{"compound": "zinc-blende CuCl", "system": "(110) biaxial strain, ε∥ = +1.5%, ε⊥ = 0", "method": "CHGNet 0.3.0+D3(BJ) (machine-learned potential)", "strain energy [meV atom⁻¹]": 3.237, "average in-plane stress (tensile positive) [GPa]": 1.630}
{"compound": "InGa2AlSe6", "space_group": "R3", "system": "(0001) biaxial strain, ε∥ = +2.4%, ε⊥ = 0", "method": "DFT-PBEsol", "strain energy [meV atom⁻¹]": 13.28, "average in-plane stress (tensile positive) [GPa]": 3.902}
{"compound": "MoTe2", "system": "sheet, in-plane uniaxial ε = +1.6%, ⊥ shortest lattice translation", "method": "DFT-r2SCAN", "strain energy [meV atom⁻¹]": 2.102, "uniaxial stress as force per unit width (positive for tension) [N/m]": 1.260}
{"compound": "NaLi2Bi3S6", "space_group": "C2/m", "system": "(010) biaxial strain, ε∥ = +3%, ε⊥ = 0", "method": "PBE+D4", "strain energy [meV atom⁻¹]": 12.09, "average in-plane stress (tensile positive) [GPa]": 2.707}
{"compound": "ordered Mg2Si0.5Ge0.5", "space_group": "P4/mmm", "system": "-3% [100] uniaxial strain", "method": "DFT-PBE", "strain energy [meV atom⁻¹]": 6.426, "applied uniaxial stress (σ > 0 for tension) [GPa]": -3.060}
{"compound": "olivine-type MgAl2S4", "system": "+0.75% (010) biaxial strain", "method": "PET-OMat-S+D3(BJ) (machine-learned potential)", "strain energy [meV atom⁻¹]": 0.946, "average in-plane stress (tensile positive) [GPa]": 1.095}
{"compound": "zinc-blende BP", "space_group": "F-43m", "system": "+1.5% uniaxial strain along [111]", "method": "GFN1-xTB (tight binding)", "strain energy [meV atom⁻¹]": 2.960, "applied uniaxial stress (σ > 0 for tension) [GPa]": 5.246}
{"compound": "NaLaTi2O6", "space_group": "P4/mmm", "system": "+5.4% shear strain between [100] and [001]", "method": "SevenNet-l3i5 (machine-learned potential)", "strain energy [meV atom⁻¹]": 8.336, "σ_shear [GPa]": 4.125}
{"compound": "rutile SnO2", "space_group": "P4_2/mnm", "system": "-1.2% (110) biaxial strain", "method": "DFT-PBEsol", "strain energy [meV atom⁻¹]": 5.789, "average in-plane stress (tensile positive) [GPa]": -6.539}
{"compound": "CdI2", "system": "sheet, +2% biaxial strain in its plane", "method": "DFT-PBE", "strain energy [meV atom⁻¹]": 4.002, "average in-plane stress σ2D (+ tensile, − compressive) [N/m]": 0.587}
{"compound": "ordered Mg0.5Zn0.5O", "space_group": "P3m1", "system": "+1% (0001) biaxial strain", "method": "rigid-ion Morse (force field)", "strain energy [meV atom⁻¹]": 1.037, "average in-plane stress (tensile positive) [GPa]": 1.345}
{"compound": "SiO2", "space_group": "I41/amd", "system": "+4.5% biaxial strain in the (100) plane", "method": "SevenNet-0 (machine-learned potential)", "strain energy [meV atom⁻¹]": 37.85, "average in-plane stress (tensile positive) [GPa]": 14.62}
{"compound": "ordered Sn0.125Ge0.875", "space_group": "P3m1", "system": "-1.5% (0001) biaxial strain", "method": "DFT-PBEsol", "remark": "doubtful", "strain energy [meV atom⁻¹]": 5.567}
{"compound": "Al3As2Sb", "space_group": "Imm2", "system": "+2% strain along the [010] axis, no transverse cell relaxation", "method": "MACE-MPA-0 (machine-learned potential)", "strain energy [meV atom⁻¹]": 3.567, "applied uniaxial stress (σ > 0 for tension) [GPa]": 2.213}
{"compound": "InGa2Al2Sb5", "space_group": "R3m", "system": "+2% (0001) biaxial strain", "method": "DFT-PBE", "strain energy [meV atom⁻¹]": 7.234, "average in-plane stress (tensile positive) [GPa]": 1.816}
{"compound": "NbAl5", "space_group": "P6_322", "system": "+0.8% [0001] uniaxial strain", "method": "DFT-PBE", "strain energy [meV atom⁻¹]": 0.343, "applied uniaxial stress (σ > 0 for tension) [GPa]": 0.989}